{"formula": "La₂BiO₅", "sg": "C2, monoclinic", "xc": "r2SCAN meta-GGA", "bulk over shear modulus": 2.67, "longitudinal sound speed [km/s]": 4.49, "transverse sound speed [km/s]": 2.24, "mean sound speed [km/s]": 2.52, "Debye temperature [K]": 292, "minimum lattice thermal conductivity [W/(m K)]": 0.76}
{"formula": "MnMo₆Te₆", "sg": "C2/m, monoclinic", "xc": "r²SCAN+rVV10", "log moment slope with log volume": 0.05, "hydrostatic bulk modulus [GPa]": 28.9}
{"formula": "SrZn₃(CO₃)₄", "sg": "R32, rhombohedral", "xc": "r2SCAN meta-GGA", "mean electron mass [m_e]": 1.00}
{"formula": "K₃PaU₂As₆", "sg": "C2/m, monoclinic", "xc": "r²SCAN+rVV10", "sizes of spin moments (with spin-orbit coupling, U) [μB]": 1.47}
{"formula": "RbNa₂BO₃", "sg": "Pmmn, orthorhombic", "xc": "HSE06 hybrid DFT", "calculated band gap [eV]": 4.85}
{"formula": "Bi₂OSe₂", "sg": "P4/nmm, tetragonal", "xc": "r²SCAN with spin–orbit coupling", "valence spin splitting [meV]": 0.00, "valence spin splitting coefficient α [eV Å]": 0.00, "conduction spin splitting [meV]": 0.00, "conduction spin splitting coefficient α [eV Å]": 0.00}
{"formula": "CuSn₃As₄", "sg": "Pmn2₁, orthorhombic", "xc": "r²SCAN+rVV10", "volume [Å³/atom]": 26.2}
{"formula": "Eu₂GeB₂O₈", "sg": "Pbcn, orthorhombic", "xc": "r2SCAN meta-GGA", "other spins edge below the valence band top [eV]": 0.60, "other spins edge above the conduction band bottom [eV]": 3.86}
{"formula": "Ca4AsCl5", "sg": "C2/m", "xc": "HSE06 hybrid DFT", "calculated least direct gap [eV]": 2.58, "calculated band gap with spin-orbit coupling [eV]": 2.55}
{"formula": "YMg9Pd3", "sg": "C2/m", "xc": "r2SCAN meta-GGA", "resistivity times mean free path along worst axis [×10⁻¹⁶ Ω m²]": 18.7}
{"formula": "AgGa₈Al₆", "sg": "P-3, trigonal", "xc": "r2SCAN meta-GGA", "states at the Fermi level [per eV per atom]": 0.30}
{"formula": "Pd2AsTe", "sg": "P-6m2", "xc": "r2SCAN meta-GGA", "electrons per atom (filled shells, Pd 4d)": 9.2, "band centre from the Fermi level (filled shells, Pd 4d) [eV]": -3.36, "electrons per atom (filled shells, As 4s)": 1.8, "band centre from the Fermi level (filled shells, As 4s) [eV]": -11.05, "electrons per atom (filled shells, As 4p)": 3.4, "band centre from the Fermi level (filled shells, As 4p) [eV]": -3.67}
{"formula": "La2MgAg3In4", "sg": "P-4m2", "xc": "r2SCAN meta-GGA", "mean Bader charge (La) [e]": 1.52, "mean Bader charge (Mg) [e]": 1.42, "mean Bader charge (Ag) [e]": -0.84, "mean Bader charge (In) [e]": -0.49}
{"formula": "K₂Mn(CO₃)₂", "sg": "R-3m, rhombohedral", "xc": "r²SCAN+U", "mean electron mass [m_e]": 1.10}
{"formula": "MgZr₂Zn₃", "sg": "P4/mmm, tetragonal", "xc": "r2SCAN meta-GGA", "interband ε2 (3 eV)": 20, "interband ε2 (5 eV)": 6.8}
{"formula": "Y₃CuZn₃", "sg": "C2/m, monoclinic", "xc": "r2SCAN meta-GGA", "bulk modulus [GPa]": 70}
{"formula": "YAgIn", "sg": "Pnma, orthorhombic", "xc": "r2SCAN meta-GGA", "states at the Fermi level per eV per atom of its element (Y 4d)": 0.71, "states at the Fermi level per eV per atom of its element (Ag 4d)": 0.064, "states at the Fermi level per eV per atom of its element (In 5s)": 0.017, "states at the Fermi level per eV per atom of its element (In 5p)": 0.46}
{"formula": "AgGa6Al2", "sg": "P-6m2", "xc": "r2SCAN meta-GGA", "mean Bader charge (Ag) [e]": -0.12, "mean Bader charge (Ga) [e]": -0.11, "mean Bader charge (Al) [e]": 0.39}
{"formula": "Ti5Ru4Pd", "sg": "P4/mmm", "xc": "r2SCAN meta-GGA", "energy of formation [eV/atom]": -0.75}
{"formula": "VMn₂Fe", "sg": "F-43m, cubic", "xc": "r2SCAN meta-GGA", "electrons per atom (filled shells, V 3d)": 3.9, "band centre from the Fermi level (filled shells, V 3d) [eV]": -2.17, "electrons per atom (filled shells, Mn 3d)": 5.7, "band centre from the Fermi level (filled shells, Mn 3d) [eV]": -2.60, "electrons per atom (filled shells, Fe 3d)": 6.7, "band centre from the Fermi level (filled shells, Fe 3d) [eV]": -2.77}
{"formula": "Ti₆RhTe₂", "sg": "P-62m, hexagonal", "xc": "r2SCAN meta-GGA", "shear modulus [GPa]": 59.9, "Young's modulus [GPa]": 156, "Poisson ratio": 0.30, "density [g/cm³]": 6.68, "hydrostatic bulk modulus [GPa]": 131, "universal anisotropy index": 0.11}
{"formula": "AgBiFe₂O₆(O₂)", "sg": "P1, triclinic", "xc": "r²SCAN+U", "electron density of states mass [m_e]": 9.6, "effective density of conduction states at 300 K [per cm³]": 7.4e+20, "distance to the next conduction band of its spin [eV]": 0.11, "hole mass [m_e]": 3.5, "hole density of states mass [m_e]": 3.6, "effective density of valence states at 300 K [per cm³]": 1.7e+20}
{"formula": "LaPdAlGe₂", "sg": "I-4m2, tetragonal", "xc": "r2SCAN meta-GGA", "mean Bader charge (La) [e]": 1.46, "mean Bader charge (Pd) [e]": -0.79, "mean Bader charge (Al) [e]": 1.64, "mean Bader charge (Ge) [e]": -1.15}
{"formula": "MnRhGa₂", "sg": "P4/mmm, tetragonal", "xc": "r2SCAN meta-GGA", "wavelength (dip in reflectance) [nm]": 530, "reflectance (dip in reflectance) [%]": 43}
{"formula": "SrPd5P2", "sg": "Immm", "xc": "r2SCAN meta-GGA", "colour CIELAB (L*)": 74, "colour CIELAB (a*)": -2, "colour CIELAB (b*)": 4, "colour CIELAB (C*)": 4}
{"formula": "Ca₄ScMg₅", "sg": "P4/mmm, tetragonal", "xc": "r2SCAN meta-GGA", "states at the Fermi level [per eV per atom]": 0.77}
{"formula": "CaPt2Ga5", "sg": "Immm", "xc": "r2SCAN meta-GGA", "reflectance (450 nm) [%]": 58, "reflectance (550 nm) [%]": 63, "reflectance (633 nm) [%]": 63, "reflectance (650 nm) [%]": 62}
{"formula": "Pb₃TeSe₂", "sg": "C2/c, monoclinic", "xc": "r²SCAN+rVV10", "calculated least direct gap [eV]": 0.70, "calculated band gap with spin-orbit coupling [eV]": 0.00}
{"formula": "LaAlNpO6", "sg": "P-31c", "xc": "r²SCAN+U", "electrons per atom (filled shells, La 5d)": 1.0, "band centre from the valence band top (filled shells, La 5d) [eV]": -2.83, "electrons per atom (filled shells, La 4f)": 0.2, "band centre from the valence band top (filled shells, La 4f) [eV]": -1.83, "electrons per atom (filled shells, Al 3p)": 0.6, "band centre from the valence band top (filled shells, Al 3p) [eV]": -3.79}
{"formula": "SrZn4Ge3", "sg": "P4/mmm", "xc": "r2SCAN meta-GGA", "elastic constant (C11) [GPa]": 97.0, "elastic constant (C12) [GPa]": 49.9, "elastic constant (C13) [GPa]": 52.6, "elastic constant (C33) [GPa]": 103, "elastic constant (C44) [GPa]": 44.9, "elastic constant (C66) [GPa]": 28.6}
{"formula": "Y3Pd2Cu", "sg": "P21/m", "xc": "r2SCAN meta-GGA", "nearest neighbours (Pd–Cu) [Å]": 2.76, "nearest neighbours (Y–Pd) [Å]": 2.89}
{"formula": "SrFe2P2", "sg": "I4/mmm", "xc": "r2SCAN meta-GGA", "mean Bader charge (Sr) [e]": 1.44, "mean Bader charge (Fe) [e]": 0.49, "mean Bader charge (P) [e]": -1.21}